Calculated properties

compound & space group & case & experiment & theory & remark & result \\
\hline
palladinite (palladium oxide) & - & - & a = 3.03, c = 5.32 Å (PtS type) & r2SCAN & - & unit cell dimension a 3.053 Å; c lattice constant 5.364 Å \\
perovskite (SrTiO$_{3}$)_8 containing 3 substitutional Ba at Sr positions & - & one quasi-random cell, stress-free, space group Cm, pseudocubic axes a ≤ b ≤ c, single domain at 0 K and fixed strain & - & LDA & the same calculation in r2SCAN+rVV10 missed its lab check; functionals disagree over twofold along one direction; the cell is polar, so this may be a frozen ferroelectric's response; omits the quantum motion that keeps real SrTiO3 non-polar & lowest principal static dielectric constant 179; median eigenvalue of the static permittivity tensor ε$_{s}$ 349; maximum principal static relative permittivity 396 \\
reaction Rh(acac)(CO)2* + O* → Rh(acac)(CO)* + CO2* on Rh(111) & - & acac: acetylacetonate & - & RPBE//rev-vdW-DF2 & the saddle is only one stage's, and another may be higher; DFT didn't follow the whole path & activation energy E$_{a}$ (reference: reactants adsorbed separately) 1.32 eV \\
gas-phase electron-impact dissociative ionization AlCl2(NH3) + e⁻ → Cl⁺ + AlCl(NH3) + 2e⁻ & - & - & - & r2SCAN-D4//ωB97X-D3(BJ) & not checked against measurements & thermodynamic energy threshold E$_{thr}$ at 0 K 17.05 eV \\
Mo$_{3}$Al & Pm-3n, #223 & native Al interstitial, Al interstitial in a split configuration with the Mo atom at a Mo site, Al-Mo axis ≈ ⟨011⟩ & - & PBEsol + dilute-defect thermodynamics with r2SCAN vibrations & not checked against measurements & log10 of the equilibrium defect site fraction (per lattice site) at 400 °C, on-stoichiometry -47.8; log10 of the equilibrium defect site fraction (per lattice site) at 400 °C, 0.2 at.% Al excess -42.9; log10 of the equilibrium defect site fraction (per lattice site) at 400 °C, 0.2 at.% Mo excess -52.7 \\
SiH$_{3}$OH adsorbate on Mo(111) & - & - & - & RPBE//rev-vdW-DF2 & the same calculation in rev-vdW-DF2 missed its lab check & binding energy to the surface (negative if bound) -1.09 eV; formation energy w.r.t. H$_{2}$O(g) + SiH$_{4}$(g) + H$_{2}$(g) -1.59 eV \\
wz-GaN with a cation-site B concentration of 4.17% & - & biaxially strained (0%) (0001) film, single Ga$_{46}$B$_{2}$N$_{48}$ SQS, coherent polarization reversal through the layered hexagonal phase & - & LDA & - & spontaneous polarization P$_{s}$ (half the switched charge along c) 139.0 μC cm⁻² \\
vacant O site near the boundary between non-crystalline Al$_{2}$O$_{3}$ and non-crystalline InGaZn$_{4}$O$_{7}$ & - & 2.1 Å deep in the a-Al$_{2}$O$_{3}$ layer measured from interface 2, bonded to 3 Al & - & HSE06 & one site in one model; one charge is only metastable; a nearby site is lower; a lower state of another sort isn't counted; not converged with the cell's size; a lower structure may be missing; this method missed its lab check; includes rebonding & ΔQ (+2/+1) 15.1 amu^½ Å \\
gaseous PdOF & - & name: fluorooxopalladium & - & binary-encounter-Bethe (BEB) theory on Hartree-Fock orbitals with an ωB97M-V threshold & not checked against measurements; Hartree-Fock's electronic state may differ from DFT's & maximum total ionisation cross section by electron impact 6.85 Å²; energy of the electron-impact ionisation cross-section maximum 105 eV \\
zincblende gallium arsenide & F-43m, #216 & interstitial Al, charge state +3, free-carrier scattering neglected, defect concentration 1 × 10²⁰ cm⁻³, T = 300 K, RTA & - & r2SCAN + T-matrix and Boltzmann transport & this method missed its lab check on dopants that give free carriers; the defect's scattering is probably a little low & cut-off frequency below which phonon modes account for 50% of the lattice heat conduction 1.4 THz; Λ$_{ph}$ at 50% cumulative κ$_{ph}$ 360 nm \\
amorphous In-Ga-Zn-O (In:Ga:Zn = 10:1:1) & - & O atom (bonded to 2 In and 1 Ga at 1.86 to 2.14 Å), defect-free quenched configuration #1 & - & r2SCAN with semicore states & such values missed their lab check; a learned potential made the glass & ¹⁷O quadrupole coupling constant (C_Q) 4.17 MHz \\
carbon-bridged OSG (SiCOH) with bridging CH$_{2}$:O = 1:3 (model Si$_{32}$C$_{16}$O$_{48}$H$_{32}$) & - & reaction Si-O + HF → Si-F + H-O of one molecule with one Si-O bond, site selected as typical, Si–O distance 1.63 Å, first shell of 4 O for the attacked Si and 2 Si for the leaving O, Si–O–Si = 144° & - & rev-vdW-DF2 on r2SCAN+rVV10 geometries & not checked against measurements; the glass is a bond-switching model & pre-reactive complex energy relative to the separated reactants (free molecule and empty glass) -0.47 eV \\